First-principles data

According to RPBE//rev-vdW-DF2, the reaction Rh(CH2CHCH2)(CO)2(g) + 3/2 HCOOH(g) → Rh(s) + 3/2 CO2(g) + 3/2 C2H2(g) + 2 CO(g) + 5/2 H2(g) (remark: this method missed its lab check, putting depositions too far uphill) has a ΔE$_{rxn}$ (electronic) of 4.35 eV, a Gibbs free energy of reaction at 200 °C and 1 bar partial pressure of each gas of 0.58 eV, a Gibbs free energy of reaction at 300 °C and 1 bar partial pressure of each gas of -0.07 eV and a Gibbs free energy of reaction at 400 °C and 1 bar partial pressure of each gas of -0.72 eV.

According to rev-vdW-DF2, the reaction 3 Ir(CH2CHCH2)(CO)3(g) + 5 SiH3CH3(g) → Ir3Si5(s) + 3 CH3CHCH2(g) + 5/2 C2H4(g) + 9 CO(g) + 17/2 H2(g) (remark: this method missed its lab check, putting depositions too far uphill) has a ΔE$_{rxn}$ (electronic) of 3.01 eV, a Gibbs free energy of reaction at 200 °C and 1 bar partial pressure of each gas of -6.93 eV, a Gibbs free energy of reaction at 300 °C and 1 bar partial pressure of each gas of -8.78 eV and a Gibbs free energy of reaction at 400 °C and 1 bar partial pressure of each gas of -10.63 eV.

At the rev-vdW-DF2 level, the reaction 1/2 [RuF5]2(g) + 5/2 N2H4(g) → Ru(s) + 5/2 NHNH(g) + 5 HF(g) (remark: this method missed its lab check, putting depositions too far uphill) shows a ΔE$_{rxn}$ (electronic) of -0.10 eV, a Gibbs free energy of reaction at 200 °C and 1 bar partial pressure of each gas of -3.58 eV, a Gibbs free energy of reaction at 300 °C and 1 bar partial pressure of each gas of -4.21 eV and a Gibbs free energy of reaction at 400 °C and 1 bar partial pressure of each gas of -4.85 eV.

According to optB88-vdW//rev-vdW-DF2, the MoCl$_{4}$/HCOOH process for Mo, MoCl$_{4}$(g) + 2 HCOOH(g) → Mo(s) + 2 CO$_{2}$(g) + 4 HCl(g) (remark: this method missed its lab check, putting depositions too far uphill) has a ΔE$_{rxn}$ (electronic) of 0.73 eV, a Gibbs free energy of reaction at 200 °C and 1 bar partial pressure of each gas of -1.27 eV, a Gibbs free energy of reaction at 300 °C and 1 bar partial pressure of each gas of -1.61 eV and a Gibbs free energy of reaction at 400 °C and 1 bar partial pressure of each gas of -1.95 eV.

At the optB88-vdW//rev-vdW-DF2 level, the reaction 2 Ru(chd)(CO)3(g) + 6 SiH3Cl(g) → Ru2Si3(s) + 2 chd(g) + 3 SiCl2(g) + 6 CO(g) + 9 H2(g) (chd: 1,3-cyclohexadiene) (remark: this method missed its lab check, putting depositions too far uphill) shows a ΔE$_{rxn}$ (electronic) of 6.26 eV, a Gibbs free energy of reaction at 200 °C and 1 bar partial pressure of each gas of -1.99 eV, a Gibbs free energy of reaction at 300 °C and 1 bar partial pressure of each gas of -3.54 eV and a Gibbs free energy of reaction at 400 °C and 1 bar partial pressure of each gas of -5.08 eV.

According to rev-vdW-DF2, the reaction Ni(CH$_{2}$CHCH$_{2}$)$_{2}$(gas) + 6 SiH$_{2}$Cl$_{2}$(gas) ⟶ NiSi$_{2}$(solid) + 4 SiHCl$_{3}$(gas) + 2 CH$_{3}$CHCH$_{2}$(gas) + 3 H$_{2}$(gas) (remark: this method missed its lab check, putting depositions too far uphill) has a ΔE$_{rxn}$ (electronic) of -3.22 eV, a Gibbs free energy of reaction at 200 °C and 1 bar partial pressure of each gas of -4.11 eV, a Gibbs free energy of reaction at 300 °C and 1 bar partial pressure of each gas of -4.31 eV and a Gibbs free energy of reaction at 400 °C and 1 bar partial pressure of each gas of -4.50 eV.

According to r2SCAN+rVV10//rev-vdW-DF2, the reaction 2 Ni(Me-amd)2(g) + 1/2 Si2H6(g) → Ni2Si(s) + 4 CH3CHNCH3(g) + 4 HCN(g) + 7/2 H2(g) (Me-amd: N,N'-dimethylacetamidinate) (remark: this method missed its lab check, putting depositions too far uphill) has a ΔE$_{rxn}$ (electronic) of 4.73 eV, a Gibbs free energy of reaction at 200 °C and 1 bar partial pressure of each gas of -2.43 eV, a Gibbs free energy of reaction at 300 °C and 1 bar partial pressure of each gas of -3.71 eV and a Gibbs free energy of reaction at 400 °C and 1 bar partial pressure of each gas of -4.99 eV.

According to RPBE//rev-vdW-DF2, the reaction 13 Al(CH3CH(CH2)CH3)3(g) + 3 TiCl4(g) → Ti3Al(s) + 12 Al(CH3CH(CH2)CH3)2Cl(g) + 15/2 CH3CH(CH3)CH3(g) + 15/2 CH3C(CH2)CH3(g) (remark: this method missed its lab check, putting depositions too far uphill) has a ΔE$_{rxn}$ (electronic) of -4.25 eV, a Gibbs free energy of reaction at 200 °C and 1 bar partial pressure of each gas of -13.26 eV, a Gibbs free energy of reaction at 300 °C and 1 bar partial pressure of each gas of -15.06 eV and a Gibbs free energy of reaction at 400 °C and 1 bar partial pressure of each gas of -16.83 eV.

At the optB88-vdW//rev-vdW-DF2 level, the reaction MoOCl4(g) + 2 SiCl4(g) + 7 H2(g) → MoSi2(s) + 12 HCl(g) + H2O(g) (remark: this method missed its lab check, putting depositions too far uphill) shows a ΔE$_{rxn}$ (electronic) of 6.29 eV, a Gibbs free energy of reaction at 200 °C and 1 bar partial pressure of each gas of 4.11 eV, a Gibbs free energy of reaction at 300 °C and 1 bar partial pressure of each gas of 3.62 eV and a Gibbs free energy of reaction at 400 °C and 1 bar partial pressure of each gas of 3.13 eV.

According to r2SCAN+rVV10//rev-vdW-DF2, the reaction Ir(CH2CHCH2)3(g) + Al(CH3)3(g) → IrAl(s) + 6 C2H4(g) (remark: this method missed its lab check, putting depositions too far uphill) has a ΔE$_{rxn}$ (electronic) of -0.35 eV, a Gibbs free energy of reaction at 200 °C and 1 bar partial pressure of each gas of -3.25 eV, a Gibbs free energy of reaction at 300 °C and 1 bar partial pressure of each gas of -3.82 eV and a Gibbs free energy of reaction at 400 °C and 1 bar partial pressure of each gas of -4.37 eV.

According to RPBE//rev-vdW-DF2, the reaction 19 Mo(s) + MoH2Cp2(g) → 10 Mo2C(s) + 6 H2(g) (remark: this method missed its lab check, putting depositions too far uphill) has a ΔE$_{rxn}$ (electronic) of -4.25 eV, a Gibbs free energy of reaction at 200 °C and 1 bar partial pressure of each gas of -8.32 eV, a Gibbs free energy of reaction at 300 °C and 1 bar partial pressure of each gas of -8.88 eV and a Gibbs free energy of reaction at 400 °C and 1 bar partial pressure of each gas of -9.47 eV.

At the rev-vdW-DF2 level, the reaction Ti(N(CH3)2)3Cp(g) + 2 SiH3CH3(g) → TiSi2(s) + 7/5 CpH(g) + 3 CH3NCH2(g) + 29/5 H2(g) (remark: this method missed its lab check, putting depositions too far uphill) shows a ΔE$_{rxn}$ (electronic) of 5.79 eV, a Gibbs free energy of reaction at 200 °C and 1 bar partial pressure of each gas of 0.47 eV, a Gibbs free energy of reaction at 300 °C and 1 bar partial pressure of each gas of -0.45 eV and a Gibbs free energy of reaction at 400 °C and 1 bar partial pressure of each gas of -1.37 eV.

According to rev-vdW-DF2, the reaction Co(iPr-amd)2(g) + 2 SiH3N(CH3)2(g) → CoSi2(s) + 2 HN(CH3)2(g) + 2 CH3CCH(g) + 4 CH3CN(g) + C2H4(g) + 7 H2(g) (iPr-amd: N,N'-diisopropylacetamidinate) (remark: this method missed its lab check, putting depositions too far uphill) has a ΔE$_{rxn}$ (electronic) of 9.13 eV, a Gibbs free energy of reaction at 200 °C and 1 bar partial pressure of each gas of -1.56 eV, a Gibbs free energy of reaction at 300 °C and 1 bar partial pressure of each gas of -3.45 eV and a Gibbs free energy of reaction at 400 °C and 1 bar partial pressure of each gas of -5.33 eV.

At the RPBE//rev-vdW-DF2 level, the reaction Ir(MeCp)(cod)(g) + 75/4 O2(g) → Ir(s) + 14 CO2(g) + 19/2 H2O(g) (cod: 1,5-cyclooctadiene) (remark: this method missed its lab check, putting depositions too far uphill) shows a ΔE$_{rxn}$ (electronic) of -77.12 eV, a Gibbs free energy of reaction at 200 °C and 1 bar partial pressure of each gas of -79.12 eV, a Gibbs free energy of reaction at 300 °C and 1 bar partial pressure of each gas of -79.62 eV and a Gibbs free energy of reaction at 400 °C and 1 bar partial pressure of each gas of -80.14 eV.

At the rev-vdW-DF2 level, the reaction 9 RhSi(s) + Rh(acac)3(g) → 2 Rh5Si3(s) + 3 SiO2(s) + 39/4 C(s) + 21/4 CH4(g) (acac: acetylacetonate) (remark: this method missed its lab check, putting depositions too far uphill) shows a ΔE$_{rxn}$ (electronic) of -16.01 eV, a Gibbs free energy of reaction at 200 °C and 1 bar partial pressure of each gas of -18.42 eV, a Gibbs free energy of reaction at 300 °C and 1 bar partial pressure of each gas of -18.85 eV and a Gibbs free energy of reaction at 400 °C and 1 bar partial pressure of each gas of -19.25 eV.

At the r2SCAN+rVV10//rev-vdW-DF2 level, the reaction Ru(CH2CHCHCH2)(PhEt)(g) → Ru(s) + 8 C(s) + 4 CH4(g) (PhEt: ethylbenzene) (remark: this method missed its lab check, putting depositions too far uphill) shows a ΔE$_{rxn}$ (electronic) of -5.33 eV, a Gibbs free energy of reaction at 200 °C and 1 bar partial pressure of each gas of -7.23 eV, a Gibbs free energy of reaction at 300 °C and 1 bar partial pressure of each gas of -7.58 eV and a Gibbs free energy of reaction at 400 °C and 1 bar partial pressure of each gas of -7.92 eV.

According to rev-vdW-DF2, the reaction 1/2 [Al(CH3)2Cl]2(g) + 1/3 [CuCl]3(g) → Cu(s) + Al(CH3)Cl2(g) + CH3(g) (remark: this method missed its lab check, putting depositions too far uphill) has a ΔE$_{rxn}$ (electronic) of 1.19 eV, a Gibbs free energy of reaction at 200 °C and 1 bar partial pressure of each gas of 0.24 eV, a Gibbs free energy of reaction at 300 °C and 1 bar partial pressure of each gas of 0.07 eV and a Gibbs free energy of reaction at 400 °C and 1 bar partial pressure of each gas of -0.10 eV.

At the rev-vdW-DF2 level, the reaction 3 Al(CH3CH(CH2)CH3)3(g) + Ti(N(CH3)2)3Cp(g) → Al3Ti(s) + 9 CH3C(CH2)CH3(g) + 3 CH3NCH2(g) + 5/2 C2H4(g) + 7/2 H2(g) (remark: this method missed its lab check, putting depositions too far uphill) shows a ΔE$_{rxn}$ (electronic) of 10.46 eV, a Gibbs free energy of reaction at 200 °C and 1 bar partial pressure of each gas of -1.23 eV, a Gibbs free energy of reaction at 300 °C and 1 bar partial pressure of each gas of -3.35 eV and a Gibbs free energy of reaction at 400 °C and 1 bar partial pressure of each gas of -5.47 eV.

At the r2SCAN+rVV10//rev-vdW-DF2 level, the reaction Pt(MeCp)(CH3)3(g) + SiH4(g) → PtSi(s) + cyclo[C(CH2)CHCHCHCH](g) + 3/2 C2H4(g) + 4 H2(g) (remark: this method missed its lab check, putting depositions too far uphill) shows a ΔE$_{rxn}$ (electronic) of 0.42 eV, a Gibbs free energy of reaction at 200 °C and 1 bar partial pressure of each gas of -2.73 eV, a Gibbs free energy of reaction at 300 °C and 1 bar partial pressure of each gas of -3.28 eV and a Gibbs free energy of reaction at 400 °C and 1 bar partial pressure of each gas of -3.83 eV.

According to optB88-vdW//rev-vdW-DF2, the reaction 3 Mo(CO)6(g) + 1/2 Si2H6(g) → Mo3Si(s) + 18 CO(g) + 3/2 H2(g) (remark: this method missed its lab check, putting depositions too far uphill) has a ΔE$_{rxn}$ (electronic) of 13.93 eV, a Gibbs free energy of reaction at 200 °C and 1 bar partial pressure of each gas of 2.18 eV, a Gibbs free energy of reaction at 300 °C and 1 bar partial pressure of each gas of -0.05 eV and a Gibbs free energy of reaction at 400 °C and 1 bar partial pressure of each gas of -2.25 eV.

At the optB88-vdW//rev-vdW-DF2 level, the reaction Ni(Me-amd)2(g) + 2 Al(C2H5)3(g) → Ni(s) + 2 Al(Me-amd)(C2H5)2(g) + C2H4(g) + C2H6(g) (Me-amd: N,N'-dimethylacetamidinate) (remark: this method missed its lab check, putting depositions too far uphill) shows a ΔE$_{rxn}$ (electronic) of -3.95 eV, a Gibbs free energy of reaction at 200 °C and 1 bar partial pressure of each gas of -4.49 eV, a Gibbs free energy of reaction at 300 °C and 1 bar partial pressure of each gas of -4.60 eV and a Gibbs free energy of reaction at 400 °C and 1 bar partial pressure of each gas of -4.71 eV.

At the rev-vdW-DF2 level, the reaction 7/2 RhSi(s) + [RhCl(PF3)2]2(g) → 7/3 Rh2P(s) + 5/6 RhP2(s) + 2 SiClF3(g) + 3/2 SiF4(g) (remark: this method missed its lab check, putting depositions too far uphill) shows a ΔE$_{rxn}$ (electronic) of -10.60 eV, a Gibbs free energy of reaction at 200 °C and 1 bar partial pressure of each gas of -12.37 eV, a Gibbs free energy of reaction at 300 °C and 1 bar partial pressure of each gas of -12.70 eV and a Gibbs free energy of reaction at 400 °C and 1 bar partial pressure of each gas of -13.02 eV.

According to r2SCAN+rVV10//rev-vdW-DF2, the reaction TaCp(CO)4(g) + 4 SiH2I2(g) → TaSi2(s) + 2 SiI4(g) + 5/2 C2H4(g) + 4 CO(g) + 3/2 H2(g) (remark: this method missed its lab check, putting depositions too far uphill) has a ΔE$_{rxn}$ (electronic) of 2.30 eV, a Gibbs free energy of reaction at 200 °C and 1 bar partial pressure of each gas of -0.77 eV, a Gibbs free energy of reaction at 300 °C and 1 bar partial pressure of each gas of -1.41 eV and a Gibbs free energy of reaction at 400 °C and 1 bar partial pressure of each gas of -2.04 eV.

According to rev-vdW-DF2, the reaction RuCp2(g) + 2.024 Al(CH3)3(g) → RuAl(s) + 1.024 Al(CH3)2Cp(g) + 4/3 CpH(g) + 47/21 CH4(g) (remark: this method missed its lab check, putting depositions too far uphill) has a ΔE$_{rxn}$ (electronic) of -2.08 eV, a Gibbs free energy of reaction at 200 °C and 1 bar partial pressure of each gas of -2.75 eV, a Gibbs free energy of reaction at 300 °C and 1 bar partial pressure of each gas of -2.89 eV and a Gibbs free energy of reaction at 400 °C and 1 bar partial pressure of each gas of -3.02 eV.

At the rev-vdW-DF2 level, the reaction Ti(C6H6)2(g) + AlH3(N(CH3)3)(g) → TiAl(s) + 11/6 C6H6(g) + N(CH3)3(g) + CH4(g) (remark: this method missed its lab check, putting depositions too far uphill) shows a ΔE$_{rxn}$ (electronic) of -1.75 eV, a Gibbs free energy of reaction at 200 °C and 1 bar partial pressure of each gas of -2.73 eV, a Gibbs free energy of reaction at 300 °C and 1 bar partial pressure of each gas of -2.97 eV and a Gibbs free energy of reaction at 400 °C and 1 bar partial pressure of each gas of -3.21 eV.

According to RPBE//rev-vdW-DF2, the reaction Ni(CH2CHCH2)Cp(g) + SiH2Cl2(g) → NiSi(s) + 8/5 CpH(g) + 1/5 H2(g) + 2 HCl(g) (remark: this method missed its lab check, putting depositions too far uphill) has a ΔE$_{rxn}$ (electronic) of 0.26 eV, a Gibbs free energy of reaction at 200 °C and 1 bar partial pressure of each gas of -0.90 eV, a Gibbs free energy of reaction at 300 °C and 1 bar partial pressure of each gas of -1.12 eV and a Gibbs free energy of reaction at 400 °C and 1 bar partial pressure of each gas of -1.34 eV.

At the RPBE//rev-vdW-DF2 level, the reaction Cu(dmap)2(g) → Cu(s) + 3 C(s) + CO2(g) + N2(g) + 6 CH4(g) (dmap: 1-dimethylamino-2-propoxide) (remark: this method missed its lab check, putting depositions too far uphill) shows a ΔE$_{rxn}$ (electronic) of -5.63 eV, a Gibbs free energy of reaction at 200 °C and 1 bar partial pressure of each gas of -11.13 eV, a Gibbs free energy of reaction at 300 °C and 1 bar partial pressure of each gas of -12.14 eV and a Gibbs free energy of reaction at 400 °C and 1 bar partial pressure of each gas of -13.15 eV.

According to optB88-vdW//rev-vdW-DF2, the reaction 2 Ru(s) + Si2H6(g) → 2 RuSi(s) + 3 H2(g) (remark: not checked against measurements) has a ΔE$_{rxn}$ (electronic) of -2.43 eV, a Gibbs free energy of reaction at 200 °C and 1 bar partial pressure of each gas of -3.43 eV, a Gibbs free energy of reaction at 300 °C and 1 bar partial pressure of each gas of -3.61 eV and a Gibbs free energy of reaction at 400 °C and 1 bar partial pressure of each gas of -3.80 eV.

At the RPBE//rev-vdW-DF2 level, the reaction 1/2 Mo(s) + H2O(g) → 1/2 MoO2(s) + H2(g) (remark: not checked against measurements) shows a ΔE$_{rxn}$ (electronic) of -0.23 eV, a Gibbs free energy of reaction at 200 °C and 1 bar partial pressure of each gas of -0.19 eV, a Gibbs free energy of reaction at 300 °C and 1 bar partial pressure of each gas of -0.15 eV and a Gibbs free energy of reaction at 400 °C and 1 bar partial pressure of each gas of -0.11 eV.

At the RPBE//rev-vdW-DF2 level, the reaction 12 IrSi(s) + Si3H8(g) → 3 Ir4Si5(s) + 4 H2(g) (remark: not checked against measurements) shows a ΔE$_{rxn}$ (electronic) of -1.79 eV, a Gibbs free energy of reaction at 200 °C and 1 bar partial pressure of each gas of -2.93 eV, a Gibbs free energy of reaction at 300 °C and 1 bar partial pressure of each gas of -3.14 eV and a Gibbs free energy of reaction at 400 °C and 1 bar partial pressure of each gas of -3.35 eV.

At the RPBE//rev-vdW-DF2 level, the reaction Co(tmeda)Cl2(g) + SiCl4(g) + 3 H2(g) → CoSi(s) + tmeda(g) + 6 HCl(g) (tmeda: tetramethylethylenediamine) (remark: this method missed its lab check, putting depositions too far uphill) shows a ΔE$_{rxn}$ (electronic) of 2.14 eV, a Gibbs free energy of reaction at 200 °C and 1 bar partial pressure of each gas of 0.59 eV, a Gibbs free energy of reaction at 300 °C and 1 bar partial pressure of each gas of 0.29 eV and a Gibbs free energy of reaction at 400 °C and 1 bar partial pressure of each gas of -0.01 eV.

According to optB88-vdW//rev-vdW-DF2, the reaction 2 Ta(CH3)3Cl2(g) + 26/7 [AlH(CH3)2]2(g) → Ta2Al(s) + 17/7 Al(CH3)3(g) + 43/14 Al(CH3)2Cl(g) + 13/14 AlH(CH3)Cl(g) + 13/2 CH4(g) (remark: this method missed its lab check, putting depositions too far uphill) has a ΔE$_{rxn}$ (electronic) of -4.07 eV, a Gibbs free energy of reaction at 200 °C and 1 bar partial pressure of each gas of -8.38 eV, a Gibbs free energy of reaction at 300 °C and 1 bar partial pressure of each gas of -9.31 eV and a Gibbs free energy of reaction at 400 °C and 1 bar partial pressure of each gas of -10.22 eV.